Simulation summary

Within DFT (r2SCAN), Si-site Al at the (111) twin boundary in NiSi (MnP structure type) (substituting for Si 1.6 Å from the boundary plane, one solute atom per 1.14 nm²) (remark: not checked against measurements) is found to have an impurity segregation energy with respect to a substitutional lattice site in bulk NiSi (negative if bound) of 0.22 eV.